Crystal & System & Theory & Remark & Molecular adsorption energy (negative if bound) [eV] \\
\hline
a-SiO$_2$ with a Si-CH$_3$ coverage of 4.1 nm⁻² & RuO4 adsorbed, 1.45 nm² surface unit cell & optB88-vdW//r²SCAN+rVV10 & not checked against measurements; a lower, reacted state exists; one patch of a glass that a learned potential made; the slab may have a lower form & -0.65 \\